According to harmonic transition-state theory on RPBE//rev-vdW-DF2, the reaction star-C4* → CCC* + C* on Si-terminated Mo3Si(110) (star-C4: three bare carbon atoms around a fourth) (remark: the surface itself rearranges) has a 200 °C forward rate constant, log10(k/s⁻¹) of 10.0, a 300 °C forward rate constant, log10(k/s⁻¹) of 10.6, a 400 °C forward rate constant, log10(k/s⁻¹) of 11.0 and a log10 of the site-normalized backward rate constant in s⁻¹ at unit coverages, 300 °C of 6.5.
At the r2SCAN on r2SCAN+rVV10 geometries level, an N atom (in C6H20HfLaN3O2; bonded to 2 C, Hf and La) of the adsorbed product of the step La-O-H* + Hf(NMe2)4 → La-O-Hf(NMe2)3* + HNMe2 (earlier: LaCp3 binds at O-H and loses Cp as CpH, then H2O replaces the grafted group's Cp with OH, releasing CpH (twice)) on α-cristobalite SiO2(101) with 4.9 single silanols per nm² (coverage 0.61 per nm²) (remark: the product may have lower forms) shows a Bader atomic charge q(N) in the electronic ground state of -1.32 e, a net Bader charge of the core-ionized nitrogen atom, core-hole charge included of -1.22 e and a Bader electrons gained by the adsorbate upon core-hole creation (overestimates the charge transfer) of 0.11.